* SnTi2CaO6 (Amm2, no. 38): G0W0@r²SCAN, before the exciton calculated G0W0 band gap without excitonic effects 3.57 eV
* Cu3ZnV4O14 (P1): r²SCAN+U calculated bandgap energy 1.95 eV